compound, case, functional, remark, initial-state O 1s binding-energy shift (relative to its element's mean in the defect-free film) [eV], initial-state O 1s binding-energy shift (relative to the same atom without the defect) [eV]
"a-InGaZnO₄ (low density, 5.24 g/cc)", "O atom (bonded to 3 Zn; 2.99 Å from the defect) at an O vacancy (charge +2; the missing O was bonded to 1 In, 1 Ga and 1 Zn; nearest metals In at 2.2 Å, Zn at 2.7 Å, Ga at 2.8 Å, Zn at 3.0 Å and Zn at 3.2 Å)", DFT (r2SCAN), "not checked against measurements; a learned potential made the glass; without the cell's charged background, about 0.2 eV higher per unit of positive charge; with the core hole its sign may differ", -0.41, 0.02